First-principles data

hybrid DFT (HSE06) run on InGa₂SbAs₂ (space group #156), (11-20) surface plane, 4.3 Å film finished: EA = 3.54 eV
PET-OMat-S+D3(BJ) (machine-learned potential) run on SnSi4C5 (space group R3m), Ge substituting for Sn, 1 in 4 finished: substitution energy E_sub = -1.80 eV
DFT (PBE) run on Sc3GaAl4N8 (space group R-3m) finished: reciprocal of the direction-averaged inverse hole effective mass = 0.437 mₑ, energy relative to the composition-weighted average of ScAlN₂ and GaAlN₂ in their R-3m forms = 7.532 meV/atom
DFT (PBEsol) run on YSc₂InN₄ (space group #119) finished: elastic Debye temperature θD = 660.1 K
DFT (PBE) run on W₂B (ditungsten boride) (space group #140), (1 0 1) surface plane, 3.6 Å film finished: work function φ = 4.04 eV
DFT (PBE) run on Ni3CuSn2 (space group P-6m2) finished: enthalpy of formation = -0.05 eV per atom
PET-MAD-S 1.6 (machine-learned potential) run on SnGeSi₁₀ (space group #6) finished: cell volume per atom = 21.4 A^3/atom
DFT-LDA run on zinc-blende Si₀.₅Ge₀.₅, (1 1 0) surface plane, 9.8 Å film, hydrogen-capped finished: EA = 3.26 eV